Within HSE06 hybrid DFT, PdCdF6 (space group R-3, #148) is found to have a calculated VBM–CBM gap of 3.92 eV.